Ge$_5$Si$_2$Sn [P3m1, trigonal], neutral Vac$_\text{Ge}$ (next to 4 Si), 32-atom cell | DFT-r2SCAN | average nearest-neighbor outward relaxation at the defect site: -0.615 Å | maximum host-atom displacement Δr$_{max}$: 2.131 Å
hexagonal close-packed metallic silver, (0001) surface, 7.1 Å film | DFT-r2SCAN (remark: doubtful) | density of states within about 0.2 eV of the Fermi energy: 0.282 states/eV per atom
CoCuNi$_2$ [Pmm2, orthorhombic] | DFT-PBEsol | density of states within about 0.2 eV of the Fermi energy: 1.133 states/eV per atom | average v$_F$: 2.485 10⁵ m/s | spin polarization around the Fermi energy: -69.50 % | maximum local spin moment: 1.669 Bohr magnetons
tetragonal thallium indium selenide [I4/mcm, tetragonal] | PET-OMAD-S (machine-learned potential) | formation enthalpy: -0.5 eV per atom
Rh2Sn [Pnma] | DFT-r2SCAN (remark: doubtful: it includes the strain energy of another functional's geometry) | formation enthalpy: -0.4 eV per atom
Si$_2$TiZr [Pmn2$_1$, orthorhombic] | RPBE | density of states within about 0.4 eV of the Fermi energy: 0.365 states/eV per atom
cristobalite-type germanium oxide [P4$_1$2$_1$2, tetragonal], neutral H$_\text{i}$, 24-atom cell, Ge-rich | DFT (LDA) (remark: doubtful: it includes the strain energy of another functional's geometry) | E$_{form}$: 0.6 eV
AlAsN$_2$O [Cc, monoclinic], Hg$_\text{Al}$, 1 in 6 | DFT-PBEsol | a-axis length: 9.515 Å | b: 5.831 Å | c-axis lattice parameter: 5.081 Å | average of the 4 shortest interatomic distances from the doping site: 2.187 Å | relative change in mean atomic volume: 2.424 %